formula, space group, case, theory, remark, ΔH_f [eV atom⁻¹], experimental value
ZrFeAuIn, "P4mm, #99", -, DFT-PBEsol, doubtful: it includes the strain energy of another functional's geometry, -0.2, -
Nb5CN4, "R-3m, #166", -, PET-OMAD-S (machine-learned potential), -, -1.1, -
Mo4SeTe7, "Pm, #6", -, PBE+D3(BJ), -, -0.3, -
WMoPtSi3, "Amm2, #38", -, DFT-PBEsol, -, -0.2, -
AlB5N6, P-6m2, -, optB88-vdW, doubtful: it includes the strain energy of another functional's geometry, -1.1, -
Al2NI, P-6m2, -, rVV10, -, -0.4, -
BaSrHfZrO6, "P4_2/mmc, #131", -, SevenNet-0+D3(BJ) (machine-learned potential), -, -3.4, -
BaSrRu2O6, "Pmma, #51", Pmma order with 67% unlike pairs, DFT (r2SCAN), doubtful: it includes the strain energy of another functional's geometry, -2.0, -
ilmenite-type ZnSiO3, -, -, RPBE, doubtful: it includes the strain energy of another functional's geometry, -1.9, ZnSiO3 (phase not stated): formation enthalpy -306.95 kcal/mol (298 K)
AgInSn, "P3m1, #156", -, DFT-PBE, -, 0.1, -
Sr2HfTiO6, "Pmm2, #25", -, DFT-PBE, -, -3.3, -
antiperovskite Sc3InN, Pm-3m, -, DFT (LDA), -, -1.4, -
Mg5Co9Sb7, "P-6, #174", -, RPBE, doubtful: it includes the strain energy of another functional's geometry, 0.0, -
Ba2NaRuO6, Fm-3m, -, DFT-PBEsol, -, -1.9, -
Mo2S3Se, "P-6m2, #187", P-6m2 order with 20% unlike pairs, PBE+D3(BJ), -, -0.9, -
CrBiMoSb3, "Pm, #6", -, DFT-PBEsol, -, 0.2, -
HgCd3S3Se, "P3m1, #156", -, DFT-PBEsol, -, -0.5, -
Ge2BiSbSe5, "R3m, #160", -, PET-MAD-S 1.6 (machine-learned potential), doubtful: it includes the strain energy of another functional's geometry, -0.2, -
HfTaC2, "P4/mmm, #123", -, DFT-PBEsol, -, -0.9, -
Co4SiGe, "P-6m2, #187", -, DFT (r2SCAN), -, 0.0, -
La3BiO4Cl4, "I4mm, #107", -, MACE-MPA-0 (machine-learned potential), -, -2.8, -
AuAg2In2, Aea2, -, DFT (r2SCAN), doubtful: it includes the strain energy of another functional's geometry, 0.0, -
TlVCGe, "R3m, #160", -, PET-OMat-S (machine-learned potential), -, 0.9, -
BaZrSi2, "Amm2, #38", -, LDA+SOC, doubtful: it includes the strain energy of another functional's geometry, -0.4, -
RuRh2Ni, "P3m1, #156", -, MACE-MPA-0 (machine-learned potential), -, 0.1, -
TiSi2C3, "P6_3mc, #186", -, PET-MAD-S 1.6 (machine-learned potential), -, -0.3, -
AuZn3, "R-3m, #166", -, SCAN, doubtful: it includes the strain energy of another functional's geometry, 0.0, AuZn3 (Pm-3n): formation enthalpy -93.8 kJ/mol (298 K)
La2GeBr2, "R-3m, #166", -, r²SCAN+D3(BJ), -, -1.9, -
CrRu4NbN6, "P-3m1, #164", -, DFT (LDA), doubtful: it includes the strain energy of another functional's geometry, -0.3, -
Pb3Ge5, P3m1, -, RPBE, doubtful: it includes the strain energy of another functional's geometry, 0.2, -
Na2GeO2, "P2_12_12_1, #19", -, PBE+D3(BJ), doubtful: it includes the strain energy of another functional's geometry, -1.6, -
InSbS3, "R3m, #160", -, PBE+D3(BJ), -, -0.5, -